When the aqueous equilibrium [Pb(H2O)6]²⁺ + C2H7NO ⇌ [Pb(C2H7NO)(H2O)3]²⁺ + 3 H2O (ligand, in any protonation state: ethanolamine) is calculated with ωB97M-V/SMD//B3LYP-D4 with 12 explicit outer waters (remark: this method missed its lab check; the method's mean absolute error on like measurements is 1.8 log units; a structure keeps a stray imaginary mode), the log10 of the association constant at 25 °C is 3.3 and the standard molar Gibbs energy of reaction at 25 °C is -18.8 kJ mol⁻¹.
We ran r²SCAN on an O atom (bonded to 1 In, 1 Ga and 1 Zn; 3.83 Å from the defect) at interstitial H (charge +1; as a hydroxyl; nearest metals Ga at 2.4 Å, Zn at 2.6 Å, Ga at 3.2 Å, In at 3.2 Å and Ga at 3.4 Å) in low-density amorphous InGaZnO<sub>4</sub> (4.75 g/cm³) (remark: not checked against measurements; a learned potential made the glass; includes a lasting rearrangement of the glass; without the cell's charged background, about 0.2 eV higher per unit of positive charge; with the core hole its sign may differ) and found that its initial-state O 1s core-level binding energy shift relative to the O average in the defect-free film is 0.16 eV and its O 1s binding energy shift in the initial-state approximation, relative to the same atom without the defect is -0.02 eV.
When an O atom (bonded to 2 In and 1 Ga; 3.61 Å from the defect) at an O vacancy holding one H (charge -1; as H on metal; the missing O was bonded to 1 Ga and 2 Zn; nearest metals Zn at 2.0 Å, Zn at 2.0 Å, Ga at 2.1 Å, In at 2.6 Å and Ga at 3.3 Å) in a-In–Ga–Zn–O with cation ratio In:Ga:Zn = 5:1:3 is calculated with HSE06 on r²SCAN geometries (remark: such values missed their lab check; a learned potential made the glass; metals trap two of the electrons, and in HSE06 such forms are almost never as stable as charge +1), the C_Q (e²qQ/h) of ¹⁷O is 4.25 MHz.
We ran TASK on r²SCAN geometries on bulk Si (Fd-3m) containing Ga_Si defects at a site fraction of 1.56% (7.7×10²⁰ cm⁻³) (periodic charge-neutral doping, pristine r2SCAN lattice constants, SOC not included) (remark: not checked against measurements) and found that its rigid-band Fermi energy measured downward from the valence band edge of the dopant-free host at matched hole density is 0.290 eV and its N(E<sub>F</sub>) of the undoped host with rigid bands at the same hole concentration is 4.2e+21 per eV per cm³.
We ran r²SCAN+rVV10//rev-vdW-DF2 on the SiH<sub>2</sub>I<sub>2</sub>(a) → SiHI<sub>2</sub>(a) + H(a) step on the C49-TiSi<sub>2</sub>(021) slab terminated by Si (bulk cell with a < c < b) (remark: not checked against measurements; the surface itself rearranges) and found that its reaction energy at infinite separation of the adsorbed species is -1.37 eV.
When gaseous MoMe(CO)3 (name: tricarbonyl(methyl)molybdenum) is calculated with binary-encounter-Bethe (BEB) theory on Hartree-Fock orbitals with an ωB97M-V threshold (remark: not checked against measurements; Hartree-Fock's electronic state may differ from DFT's), the Maxwellian EII rate coefficient at kT_e = 2 eV is 6e-16 m³/s, the Maxwellian EII rate coefficient at kT_e = 3 eV is 3.7e-15 m³/s, the Maxwellian EII rate coefficient at kT_e = 5 eV is 2.1e-14 m³/s and the Maxwellian EII rate coefficient at kT_e = 10 eV is 1e-13 m³/s.
We ran r²SCAN on Ir at the Ga position in gallium nitride and found that its d<sub>NN</sub>(Ir–N) at q = -1 is 2.09 Å and its Ir dopant offset from the lattice site at q = -1 is 0.15 Å.
We ran rev-vdW-DF2 on the splitting of surface-bound Si<sub>2</sub>H<sub>6</sub> into adsorbed SiH<sub>3</sub>SiH<sub>2</sub> and one hydrogen adatom on the silicon-terminated (112) face of tetragonal MoSi<sub>2</sub> precovered with 19.4 molybdenum atoms per square nanometer (slab area 1.24 × 10⁻¹⁴ cm² per cell) (remark: not checked against measurements; the surface itself rearranges; the layer rearranges into a lower form than its reference; an adsorbed state may be short-lived; it may split as it lands; a pose with a barely broken bond is lower) and found that its reaction energy at infinite separation of the adsorbed species is -0.93 eV.
When the gas-phase reaction SEt2 → SEt + Et is calculated with a collision-limit estimate on ωB97M(2)//PBE0-D3(BJ) (remark: not checked against measurements), the upper bound on log10(k∞/s⁻¹) at 200 °C is -13.6, the upper bound on log10(k∞/s⁻¹) at 300 °C is -7.7 and the upper bound on log10(k∞/s⁻¹) at 400 °C is -3.6.
When an O atom (bonded to 2 Ga and 1 Zn; 2.83 Å from the defect) at an O vacancy holding one H (charge +1; as H on metal; the missing O was bonded to 1 Ga and 2 Zn; nearest metals Ga at 1.8 Å, Zn at 2.0 Å, Zn at 2.5 Å, Zn at 3.5 Å and Zn at 3.7 Å) in a-In–Ga–Zn–O with cation ratio In:Ga:Zn = 1:1:2 is calculated with r²SCAN (remark: not checked against measurements; a learned potential made the glass; without the cell's charged background, about 0.2 eV higher per unit of positive charge; with the core hole its sign may differ), the initial-state O 1s core-level binding energy shift relative to the O average in the defect-free film is 0.36 eV and the O 1s binding energy shift in the initial-state approximation, relative to the same atom without the defect is 0.30 eV.
We ran RPBE//rev-vdW-DF2 on the reaction Ru(Cp)* → Ru* + (Cp)* on Ru(10-15) (remark: this method puts whole depositions too far uphill) and found that its reaction energy at infinite separation of the adsorbed species is 0.40 eV.
When an O atom (neighbours Zn at 1.85 Å (which has 4 O), Zn at 1.86 Å (4 O), In at 2.02 Å (6 O); 3.45 Å from the defect) at an O vacancy (charge +2; the missing O was bonded to 4 Zn; nearest metals Zn at 2.4 Å, Zn at 2.5 Å, Zn at 2.6 Å, Zn at 2.6 Å and Zn at 3.3 Å) in amorphous In-Zn oxide (In:Zn = 1:3) (1 eV broadening, energy scale calibrated to ZnO's measured peak) is calculated with r²SCAN with a full core hole (remark: such values missed their lab check; a learned potential made the glass; includes a lasting rearrangement of the glass), the O K-edge XAS peak position (5th of 5 peaks) is 541.9 eV.
We ran rev-vdW-DF2 on the elementary step CH<sub>2</sub>NC(CH<sub>3</sub>)NC* + O* → CHNC(CH<sub>3</sub>)NC* + OH* on Rh(111) (remark: this method missed its lab check) and found that its E<sub>a</sub> relative to separately adsorbed reactants is 1.03 eV.
We ran LAK on r²SCAN geometries on an O atom (bonded to 1 In and 3 Ga; 3.71 Å from the defect) at interstitial H (charge +1; as a hydroxyl; nearest metals Ga at 2.3 Å, In at 2.4 Å, Ga at 2.5 Å, Ga at 2.8 Å and In at 3.0 Å) in a-In–Ga–Zn–O with cation ratio In:Ga:Zn = 2:1:1 (remark: such values missed their lab check; a learned potential made the glass) and found that its C_Q (e²qQ/h) of ¹⁷O is 2.13 MHz.
We ran LAK + a wind-force scattering model on the hop of a single Mg impurity into an adjacent Nb vacancy in niobium in Im-3m (2.86 Å hop along (0.5, 0.5, 0.5) in fractional coordinates) (remark: the same calculation in r2SCAN missed its lab check; its sign is often wrong in transition metals) and found that its K (= Z*<sub>w</sub>·ρ, j ∥ jump direction, negative along the electron flow) is 53 uOhm cm.
We ran rev-vdW-DF2 on the surface reaction Al(CH<sub>3</sub>)<sub>2</sub>* + Ti(CH<sub>3</sub>)Cl<sub>3</sub>* → Al(CH<sub>3</sub>)<sub>2</sub>Cl* + Ti(CH<sub>3</sub>)Cl<sub>2</sub>* on the Al-terminated γ-TiAl(110) surface (remark: this method puts whole depositions too far uphill) and found that its reaction energy at infinite separation of the adsorbed species is 0.10 eV.